PBE0-D3(BJ)/SMD//B3LYP-D4 with no outer waters gives the aqueous conversion of [Ni(OH)3(H2O)3]⁻ (distorted octahedral, triplet) to [Ni(OH)3(H2O)]⁻ (tetrahedral, triplet) (any H2O consumed or released counted as liquid water) (remark: not checked against measurements) a standard Gibbs free energy change at 25 °C of -13.5 kJ/mol. RPBE//rev-vdW-DF2 predicts that CH₃CH₂CH* on Al-terminated θ-CuAl₂(001) (remark: the same calculation in rev-vdW-DF2 missed its lab check) has a ΔE_form (ref. CH₄(g) and H₂(g)) of 2.37 eV. LC-ωPBE-D3(BJ)/SMD//B3LYP-D4 gives the aqueous reaction H2O + Hf(OH)3(NHHf(OH)3) → Hf(OH)3(NH2) + Hf(OH)4 (undissociated molecules at 1 mol/L in pure water, no explicit solvent) (remark: checked against only a few measurements) a ΔrG(25 °C) of -58.7 kJ/mol. rev-vdW-DF2 gives the band of the Ga-O stretch of OH bonded to Ga (the highest in wavenumber of 3 such; 4 modes per cell) on hydroxylated (010)-oriented β-Ga₂O₃ surface with 5.8 × 10¹⁴ terminal and 5.8 × 10¹⁴ bridging OH per cm² (supercell cross-section 1.4 nm²) (remark: not checked against measurements) an infrared intensity per cell for polarization perpendicular to the surface of 67 km/mol. r2SCAN+rVV10 predicts that the reaction [CH2O]* + Hf(NMe2)4 → NMe2* + [CH2O]Hf(NMe2)3* (Hf(NMe2)4 = tetrakis(dimethylamido)hafnium) at a full inhibitor layer of trimethoxy(propyl)silane (bound by Si(nPr)(OMe)3 → SiC5H13O2* + CH2O* + ½ H2; 2.0 per nm²) on bare (110) face of tungsten (simulation cell cross-section 1.48 nm²) (remark: not checked against measurements) has a ΔE, separated reactants → adsorbed products of 0.80 eV. PBEsol predicts that a single Mo adatom on the Ru(0001) surface whose outermost layer is one-quarter Zr (remark: the same calculation in r2SCAN+rVV10 missed its lab check on metal adatoms; the added element's arrangement is assumed) has a ΔE_ads from the free atom (negative = exothermic) of -6.611 eV. PBE0-D3(BJ)/SMD//B3LYP-D4 predicts that the aqueous scission of the germanium–oxygen bond in GeF₃-OGe(OH)₃ (a molecular model for GeO₂) by HF in the presence of H₃O⁺ (associative route in 1 M pre-associated etchant with 3 extra explicit solvent waters, an alternative to the lowest-lying route located) (remark: this method missed its lab check; rough, as a constrained structure stands in for a saddle) has an activation free energy at 25 °C (largest rise from the reactants or any earlier minimum) of 36.9 kJ/mol. PBEsol + Landauer transport predicts that aluminum as an impurity at the Σ = 11 (332) symmetrical tilt boundary about [11̄0] in b.c.c. molybdenum (sitting substitutionally on Mo positions, solute excess counted as 1.07 solute atoms per nm²) (remark: the same calculation in r2SCAN missed its lab check on pure metals' clean boundaries; may not be converged) has an impurity-induced excess boundary resistance (resistance × area) of -0.034 fΩ m², a resistance-area product of 0.851 fΩ m², a mean electron reflection probability of 51.5 % and a Landauer conductance per unit area of 0.6050 ×10¹⁵ S/m².